(10-10) hexagonal Y<sub>3</sub>CuAl<sub>3</sub>Si<sub>2</sub> surface (P-62m), film thickness 5.9 Å
functional: r²SCAN
density of states within about 0.2 eV of the Fermi level: 0.262 states/eV per atom

(010) monoclinic Zr<sub>2</sub>NiCu surface (P2<sub>1</sub>/m), film thickness 4.1 Å
functional: r²SCAN
density of states within about 0.2 eV of the Fermi level: 0.704 states/eV per atom

(101) tetragonal Ag<sub>4</sub>Sn surface (I4/m), film thickness 10.6 Å
functional: rev-vdW-DF2
density of states within about 0.2 eV of the Fermi level: 0.302 states/eV per atom

Ti5TaN6 (C2/m), (010) surface, 4.5 Å film
functional: HSE
density of states within about 0.2 eV of the Fermi level: 0.367 states/eV per atom

URuB4 (Cmmm), (010) surface, 14.0 Å film
functional: PBEsol+SOC
density of states within about 0.2 eV of the Fermi level: 1.038 states/eV per atom

tetragonal YHfIr<sub>2</sub> (P4/mmm)
functional: GGA-PBEsol
density of states within about 0.2 eV of the Fermi level: 0.625 states/eV per atom
mean Fermi velocity: 3.809 10⁵ m/s
shear modulus (Hill average): 57.30 GPa
Young's modulus (Hill average): 154.7 GPa
elastic constant C11: 228.9 GPa
elastic constant C12: 130.8 GPa

(010) monoclinic La<sub>3</sub>Ru<sub>2</sub>Cu<sub>4</sub> surface (C2/m), film thickness 4.2 Å
functional: vdW-DF3-opt2
density of states within about 0.2 eV of the Fermi level: 0.758 states/eV per atom

(11-20) trigonal CeAl<sub>2</sub>Ge<sub>2</sub> surface (P-3m1), film thickness 8.5 Å
functional: MS-PBEl
density of states within about 0.2 eV of the Fermi level: 0.814 states/eV per atom
largest spin moment on one atom: 1.069 μB

(010) orthorhombic V<sub>3</sub>Cu surface (Cmmm), film thickness 3.9 Å
functional: r²SCAN
density of states within about 0.2 eV of the Fermi level: 1.151 states/eV per atom

VRh (Cmmm), (100) surface, 8.6 Å film
functional: vdW-DF
density of states within about 0.2 eV of the Fermi level: 1.192 states/eV per atom

(100) tetragonal La<sub>2</sub>Zn<sub>2</sub>In surface (P4/mbm), film thickness 10.8 Å
functional: HSE
density of states within about 0.2 eV of the Fermi level: 0.676 states/eV per atom

TaCo2Ga (Fm-3m)
functional: DFT-LDA
density of states within about 0.2 eV of the Fermi level: 0.905 states/eV per atom
mean Fermi velocity: 2.144 10⁵ m/s
spin polarisation near the Fermi level: -10.59 %
largest spin moment on one atom: 0.670 μB

orthorhombic Pt<sub>6</sub>NiZn<sub>2</sub> (Fmmm)
functional: r²SCAN
density of states within about 0.2 eV of the Fermi level: 0.755 states/eV per atom
shear modulus (Hill average): 76.85 GPa
Young's modulus (Hill average): 207.6 GPa
Poisson's ratio (Hill average): 0.351
longitudinal speed of sound in a polycrystal: 4.358 km/s
transverse speed of sound in a polycrystal: 2.089 km/s

(100) monoclinic Ti<sub>2</sub>NiAs surface (P2<sub>1</sub>/m), film thickness 9.3 Å
functional: SCAN+rVV10
density of states within about 0.2 eV of the Fermi level: 0.876 states/eV per atom

(10-10) rhombohedral Bi<sub>2</sub>SbTe surface (R-3m), film thickness 6.6 Å
functional: GGA-PBEsol
density of states within about 0.2 eV of the Fermi level: 0.600 states/eV per atom

(110) tetragonal TaNiAl<sub>2</sub> surface (P4/mmm), film thickness 6.0 Å
functional: GGA-PBEsol
density of states within about 0.2 eV of the Fermi level: 0.653 states/eV per atom

Zr4Co (Ibam), (010) surface, 12.6 Å film
functional: r²SCAN
density of states within about 0.2 eV of the Fermi level: 1.110 states/eV per atom

(11-20) rhombohedral Cu<sub>3</sub>Al<sub>4</sub> surface (R3m), film thickness 5.5 Å
functional: HSE
remark: doubtful: the cells may differ in a second way, such as a distortion that only some of them made, so their differences needn't come from the stated change
density of states within about 0.2 eV of the Fermi level: 0.340 states/eV per atom

(11-20) rhombohedral LaIrAl<sub>2</sub> surface (R3m), film thickness 6.5 Å
functional: HISS+SOC
density of states within about 0.2 eV of the Fermi level: 0.537 states/eV per atom

tetragonal BaPd<sub>2</sub>GaSb (P4/nmm)
functional: GGA-PBEsol
density of states within about 0.2 eV of the Fermi level: 0.630 states/eV per atom

B2 ErZn
functional: PBEsol+U+SOC
density of states within about 0.2 eV of the Fermi level: 0.981 states/eV per atom
largest spin moment on one atom: 2.867 μB
largest orbital moment on one atom, in size: 3.383 μB

Co<sub>2</sub>NiSi<sub>3</sub>, (11-20) film, approximately 8 Å thick, {110} in cubic notation, with iridium replacing the outermost cobalt
functional: HSE03+SOC
density of states within about 0.2 eV of the Fermi level: 0.320 states/eV per atom

Pd6AuSb2 (C2/m)
functional: HSE
density of states within about 0.2 eV of the Fermi level: 0.315 states/eV per atom

(100) tetragonal TiW<sub>2</sub>Mn surface (P4/nmm), film thickness 8.6 Å
functional: GGA-PBEsol
remark: doubtful
density of states within about 0.2 eV of the Fermi level: 0.922 states/eV per atom